DFT results

The reaction Mo(NMe2)4 → C8H23MoN4* + H* (by C-H scission; Mo(NMe2)4 = tetrakis(dimethylamido)molybdenum) at a full inhibitor layer of (dimethylamino)trimethylsilane (bound by SiMe3(NMe2) → SiC5H14N* + ½ H2; 2.0 per nm²) on bare W(110) (1.48 nm² cell, gas at 10 Pa) was studied in transition-state theory on rev-vdW-DF2//r2SCAN+rVV10 (remark: not checked against measurements; a product has no bond to the surface, and might desorb; an unconfirmed saddle; with estimated vibrations), where its common logarithm of the rate coefficient for the reverse process (per second) at 250 °C equals -4.0.
the IrSi(011) slab with one Zn atom substituted at the Ir site 3.5 Å below its Si-terminated surface (axes b < a < c) was studied in RPBE on rescaled rev-vdW-DF2 geometries (remark: the same calculation in rev-vdW-DF2 missed its lab check on pure metals; a whole plane shifted sideways, so it may depend on the slab's size), where its E_sub (Zn replacing Ir, solid Zn and Ir as references) equals 0.93 eV.
the splitting of SiF3-OAs(OH)2 (model cluster for arsenic-doped oxide) at its Si–O bond with H3PO4 as the etchant in aqueous medium (3 further explicit waters, etchant at 1 mol/L, associative path) was studied in PBE0-D3(BJ)/SMD//B3LYP-D4 (remark: this method missed its lab check), where its ΔG‡ at 25 °C (maximum rise in G from the reactants or any prior minimum) equals 44.6 kJ mol⁻¹ and its log10 of the reaction rate per bond in 1/s from the Eyring equation at 25 °C with 1 M etchant equals 5.0.
Within DD-PBE0 on HSE06 geometries, the Vac(Ge)-Vac(Ge) associate in Ge (at the measured lattice, charge -3, spin 1/2, about C1 symmetry, nucleus: Ge with 3 Ge at 2.50 to 2.52 Å, 5.36 Å from the atom with the most spin) (remark: probably depends on the cell's size; sensitive to the k-mesh; the isotropic part lacks core polarization) is found to have an a_iso(⁷³Ge) of -59.5 MHz and a b(⁷³Ge) (hyperfine tensor with A∥ = a + 2b) of -1.20 MHz.
Within DD-PBE0 on HSE06 geometries, an O(C) center in 3C-SiC (3C polytype, charge +1, spin 1/2, about Td symmetry, nucleus: O with 4 Si at 1.99 to 2.02 Å, part of the defect, 1.99 Å from the atom with the most spin) (remark: the cell is far too small for this state) is found to have a ¹⁷O A_iso of -114 MHz, an anisotropic part b of the ¹⁷O hyperfine interaction (A∥ = a_iso + 2b) of 0.00 MHz, an eQV_zz/h at the ¹⁷O nucleus of 0.00 MHz and a local spin population from Voronoi analysis of 0.020 electrons.
Within optB88-vdW//r2SCAN+rVV10, the reaction MoCl5 → MoCl5* (between the inhibitors) at a full inhibitor layer of ethanol (bound by EtOH → C2H5O* + ½ H2; 5.7 per nm²) on Ru(0001) (clean surface) (1.57 nm² cell) (remark: not checked against measurements; the adsorbed precursor is ionized, so this holds only at about one per cell; the inhibitors move aside, over an unknown barrier; the top may be a constrained point on the way into the layer) is found to have an activation energy from the adsorbed state of 0.35 eV.
An O atom (in OH; bonded to H, and to C of the surface; accepting an H bond from O, donating an H bond to O) of reacted H2O2 (split into CH4O (with CH3 from the slab, with no bond to the surface) and OH (on Si)) on (101)-oriented α-cristobalite SiO2 with surface concentrations of 2.4 × 10¹⁴ OSi(CH3)3/cm² and 2.4 × 10¹⁴ OH/cm² (coverage 0.61 per nm²) was studied in HSE06 ΔSCF on r2SCAN+rVV10 geometries (remark: its lab check passed, but had no case like this; one of several forms of this termination; other products may be lower), where its binding energy E_b of the oxygen 1s level with respect to the vacuum level of the surface without adsorbates (calibrated to one measured line) equals 537.58 eV and its O 1s CLS relative to the substrate component equals 0.35 eV.
Within r2SCAN+SOC, YWC2 in Pnma (r2SCAN structure, axes b < a < c) is found to have a Sharvin conductance per unit area through the (001) plane of 0.328 ×10¹⁵ S/m², a Sharvin conductance per unit area through the (100) plane of 0.236 ×10¹⁵ S/m², a Sharvin conductance per unit area through the (010) plane of 0.396 ×10¹⁵ S/m², a Sharvin conductance per unit area through the (110) plane of 0.367 ×10¹⁵ S/m², a Sharvin conductance per unit area through the (101) plane of 0.274 ×10¹⁵ S/m² and a Sharvin conductance per unit area through the (011) plane of 0.387 ×10¹⁵ S/m².
A vacancy of Al in theta-Al2O3 in C2/m (charge -2, spin 1/2, on the Al site with 4 O at a mean 1.77 Å, about Cs symmetry, nucleus: Al with 6 O at 1.84 to 1.96 Å, part of the defect, 3.55 Å from the atom with the most spin) was studied in r2SCAN on HSE06 geometries (remark: the isotropic part lacks core polarization), where its isotropic component of the aluminum-27 hyperfine interaction equals -0.79 MHz and its b(²⁷Al) = (A_∥ − A_iso)/2 equals 0.42 MHz.
Within HSE06 on r2SCAN+rVV10 geometries, an M-phase (P21/c) HfO2 (-101) film with 8 layers of metal ions and vacuum on both sides (in-plane lattice relaxed, with areas as cut, bare) (remark: not checked against measurements; the k-mesh can miss a band edge) is found to have an ionisation energy I (mean of top and bottom faces) of 7.87 eV, an electron affinity referenced to the mean vacuum level of the two surfaces of 2.10 eV and a computed VBM–CBM gap (counting any surface states) of 5.76 eV.
gaseous Me2SO (name: dimethyl sulfoxide) was studied in binary-encounter-Bethe (BEB) theory on Hartree-Fock orbitals with an ωB97M-V threshold, where its maximum total electron ionization cross section σ_max equals 10.1 Å².
Within RPBE//rev-vdW-DF2, Ti(NH2)Cl(a) → Ti(NH)Cl(a) + H(a) on TiN(100)-N/Ti (remark: the barrier may be too low, as DFT didn't follow the whole path) is found to have an activation energy from the adsorbed reactant of 0.83 eV.
Within RPBE ΔSCF on r2SCAN+rVV10 geometries, an F atom (bonded to 3 Cu of the surface) of reacted FNO (split into F (on Cu) and NO (on Cu)) on bare Cu(111) slab (coverage 1.14 per nm²) (remark: its lab check passed, but had no case like this; other products may be lower) is found to have a F 1s BE (vs. E_F, one-point calibration to experiment) of 683.11 eV.
Within LAK on r2SCAN geometries, a Ga atom (bonded to 4 O; 3.76 Å from the defect) at an O vacancy holding two H (charge +2; as one H on metal and a hydroxyl; the missing O was bonded to 1 In and 3 Zn; nearest metals Zn at 1.9 Å, In at 1.9 Å, Zn at 2.0 Å, Zn at 3.1 Å and Zn at 3.2 Å) in amorphous InGaZnO4 of low density (4.75 g/cm³) (remark: such values missed their lab check; a learned potential made the glass) is found to have a ⁷¹Ga quadrupolar coupling constant C_Q of -7.6 MHz.
Within r2SCAN-D4//ωB97X-D3(BJ), the gas-phase dissociative ionization e⁻ + TeCl(OMe) → TeCl + OCH3⁺ (rearranged) + 2 e⁻ (remark: not checked against measurements) is found to have a 0 K thermochemical limit for the reaction of 9.49 eV.
Within r2SCAN+rVV10, a free-standing (111) film of 5 cation layers cut from non-polar orthorhombic (Pbcn) Hf0.5Zr0.5O2 (indexed on a 4.9 × 5.7 × 5.2 Å cell, Hf and Zr in alternate planes, bare) (remark: not checked against measurements; it may have no barrier to the lower form; only metastable) is found to have a surface formation energy (mean of both faces) of 1.61 J m-2, an E − E(bulk monoclinic P21/c) of 618.8 meV per cation, a relative energy (vs. this slab's lowest-energy structure found) of 87 meV per cation and an absolute value of the vacuum-level discontinuity across the film of 0.16 eV.
the reaction Ta(N(CH3)2)5(g) + 3 Al(CH3CH(CH2)CH3)3(g) → Al3Ta(s) + 9/2 CH3CH(CH3)CH3(g) + 9/2 CH3C(CH2)CH3(g) + 5 CH3NCH2(g) + 5/2 H2(g) was studied in r2SCAN+rVV10//rev-vdW-DF2 (remark: this method missed its lab check, putting depositions too far uphill), where its reaction energy (electronic) equals 6.38 eV, its reaction free energy ΔG(T = 200 °C, p_i = 1 bar for each gas) equals -3.72 eV, its reaction free energy ΔG(T = 300 °C, p_i = 1 bar for each gas) equals -5.58 eV and its reaction free energy ΔG(T = 400 °C, p_i = 1 bar for each gas) equals -7.44 eV.
Within r2SCAN+rVV10//rev-vdW-DF2, the reaction CHCHCHCHC* → CCHCHCHC* + H* on Rh(111) (remark: the same calculation in rev-vdW-DF2 missed its lab check; the slab's lower magnetic state isn't used) is found to have an activation energy from the adsorbed reactant of 0.35 eV.
Within RPBE on r2SCAN+rVV10 geometries, one Ca atom on free-standing monolayer 1H-MoS2 with one Mo vacancy (remark: not checked against measurements; a trap on the path costs more to leave; assumes that the spin changes freely; leaving the opening costs more) is found to have a ΔE‡ for passage through the sheet, relative to the landing site of 0.51 eV.
The reaction Si-O + NH3 → Si-NH2 + H-O of one molecule with one Si-O bond in amorphous Si40O70 (SiOₓ, x = 1.75) (at one 1.63 Å bond picked for a low product, with the attacked Si bonded to 4 O, and the leaving O to 2 Si at an angle of 139° to the bond) was studied in r2SCAN on r2SCAN+rVV10 geometries (remark: the same calculation in r2SCAN+rVV10 missed its lab check on reaction energies; the glass is a bond-switching model), where its reaction energy ΔE referenced to the isolated molecule and the bare glass, negative if favorable equals 0.00 eV.
Within HSE06 on r2SCAN geometries (VASP), In_Si at the (111) CTB in Si in Fd-3m (charge -1, relative to its site in the bulk) (remark: not checked against measurements) is found to have a relative energy of the site with local hexagonal stacking at a distance of 1.2 Å from the middle of the fault of -0.069 eV and a segregation energy in a cubic-stacked layer 2.0 Å from the fault centre of -0.029 eV.
Within HSE06 on r2SCAN+rVV10 geometries, m-phase ZrO2 (P21/c) with a carbon content of 3.12% of all cations (stress-free, one quasi-random Zr31CO64 cell) (remark: not checked against measurements) is found to have an energy above the polar orthorhombic phase (Pca2_1) of -66.9 meV per formula unit.
Within r2SCAN+rVV10, adsorbed ZrCl4 on rutile TiO2(110) after chlorination to 2.6 terminal plus 2.6 bridging Cl per nm² (coverage 0.87 per nm², intact) (remark: not checked against measurements; depends on the slab's thickness) is found to have an adsorbate binding energy E_b (more negative = stronger binding) of -1.10 eV.
Within RPBE + harmonic transition-state theory on rescaled rev-vdW-DF2 geometries and vibrations, near-surface diffusion of H away from the bulk in Al/Sc-terminated Al3Sc(111) (the most weakly bound atom of an adsorbed layer of 10.3 H atoms/nm² (9 per cell), with the others left on the surface, from its most stable site up to 2.15 Å deep to that on the surface, no tunneling) (remark: not checked against measurements; the saddle leads to a state with another adatom moved) is found to have a base-10 logarithm of the rate constant in s⁻¹ at 200 °C of 9.3, a base-10 logarithm of the rate constant in s⁻¹ at 300 °C of 10.0 and a base-10 logarithm of the rate constant in s⁻¹ at 400 °C of 10.5.
gaseous AsH(vinyl)⁺ (singlet, cation of: hydrido(vinyl)arsenic) was studied in ωB97X-D3(BJ), where its Hirshfeld atomic charge of As equals 0.63 e, its Hirshfeld charge on the terminal H atom bonded to the central As equals 0.05 e and its Hirshfeld (stockholder) charge on the ethenyl ligand equals 0.32 e.
An In atom (neighbours O at 2.10, 2.19, 2.24, 2.26 and 2.60 Å; nearest metal Ga at 2.99 Å; 2.18 Å from the defect) at an O vacancy holding one H (charge 0; as H on metal; the missing O was bonded to 1 In and 3 Ga; nearest metals Ga at 1.7 Å, In at 2.2 Å, Ga at 2.3 Å, Ga at 2.4 Å and Ga at 3.0 Å) in a-In–Ga–Zn–O with cation ratio In:Ga:Zn = 1:3:2 was studied in r²SCAN (remark: a learned potential made the glass; this form is never the stable one in HSE06), where its l = 0 component of the spin population in the atom's PAW augmentation sphere equals 0.053 electrons, its on-site p spin magnetisation within the PAW radius equals 0.051 electrons and its n_d↑ − n_d↓ in the atom's PAW sphere equals 0.012 electrons.
Within r2SCAN (VASP), substitutional Cd on the Ga sublattice at an anti-phase boundary on (110) in GaAs in F-43m (after sliding sideways from the ideal structure, charge -1) (remark: not checked against measurements; the reference site may not be converged) is found to have a segregation energy at the site closest to the fault plane (negative = bound) of 0.278 eV and a ΔE_seg (most favorable site near the fault, negative = segregation favored) of -0.112 eV.
Within LC-ωPBE-D3(BJ)/SMD//B3LYP-D4 with no outer waters and a literature proton hydration energy, the aqueous equilibrium [Bi(NH3)(H2O)7]³⁺ ⇌ [Bi(NH3)(OH)(H2O)5]²⁺ + H2O + H⁺ (remark: the same calculation in ωB97M-V/SMD missed its lab check; the method's mean absolute error on like measurements is 4.1 log units) is found to have a pKa (25 °C) of -0.7.
Within r²SCAN, As_N at the PSF on the (11-20) plane in AlN in P63mc (with a shift of 1/2[1-101], charge 0) (remark: not checked against measurements) is found to have a segregation energy at the site closest to the fault plane (negative = bound) of -0.778 eV.
Within LDA on r2SCAN geometries, slip by 1/2[1-10] on (111) in Cu3Au in Pm-3m (between atomic planes 2.19 Å apart, under 2% compressive biaxial strain in the plane) (remark: not checked against measurements) is found to have an unstable stacking-fault energy, relaxed only along the normal of 516 mJ/m² and a γ-surface energy at the full slip vector, atoms relaxed only perpendicular to the slip plane of 135 mJ/m².
Within optB88-vdW//rev-vdW-DF2, Ta(HN(CH3)2)(N(CH3)2)2N adsorbed on N-terminated ε-TaN(10-11) (remark: the same calculation in rev-vdW-DF2 missed its lab check) is found to have an energy of formation from Ta(s), CH4(g), NH3(g) and H2(g) of -0.13 eV.
a free-standing (-101) film of 8 cation layers cut from monoclinic (P21/c) ZrO2 (with 3 × (O added as a peroxide) on each face per 35 Å² cell) was studied in r2SCAN+rVV10 (remark: not checked against measurements), where its mean bond length of peroxide O bound to 3 cations (at the surface) equals 2.22 Å and its mean Bader charge of peroxide O bound to 3 cations (at the surface) equals -0.76 e.